We ran DD-RSH-CAM on interstitial O in 2H-WSe2 (P63/mmc) and found that its distance from the O atom to its nearest neighbour, W (charge 0) is 1.97 Å.